Simulation summary

PBE0-D3(BJ) run on gas-phase reaction NCl3 → NCl2 + Cl finished: N-Cl distance to the leaving ligand in the reactant = 1.745 Å, total Wiberg-Mayer bond order to the leaving ligand = 0.98, relaxed force constant of the bond that breaks = 237 N/m, Bader charge on the leaving ligand in the reactant = 0.09 e, electronic dissociation energy to unrelaxed fragments = 150 kJ/mol
PBE0-D3(BJ) run on the gas-phase reaction NHCl2 → NHCl + Cl finished: N-Cl distance to the leaving ligand in the reactant = 1.735 Å, total Wiberg-Mayer bond order to the leaving ligand = 1.00, relaxed force constant of the bond that breaks = 276 N/m, Bader charge on the leaving ligand in the reactant = 0.04 e, electronic dissociation energy to unrelaxed fragments = 211 kJ/mol